First-principles data

crystal & case & method & remark & reaction energy (from the free gas and the empty glass, with the by-product removed to the gas, negative if favourable) [eV] \\
\hline
amorphous SiC:H with a hydrogen content of 42 at.% (simulation cell Si$_{40}$C$_{44}$H$_{60}$) & reaction Si-CH3 + HBr → Si-Br + CH4 of one molecule with one Si-CH3 bond, average of 3 typical bonds & rev-vdW-DF2 on r2SCAN+rVV10 geometries & the same calculation in r2SCAN+rVV10 missed its lab check on reaction energies; the glass is a bond-switching model & -1.22 \\